First-principles data

Calculations on Sr2PdSb2 (C2/m) with r²SCAN+rVV10 yield an elastic constant C44 of 26.6 GPa, an elastic constant C55 of 29.1 GPa, an elastic constant C66 of 19.8 GPa, an elastic constant C15 of -12.1 GPa, an elastic constant C25 of -0.8 GPa and an elastic constant C35 of -17.3 GPa.